DFT results

## AuGaSTe (#9)
HSE06 hybrid DFT results
B_0: 22 GPa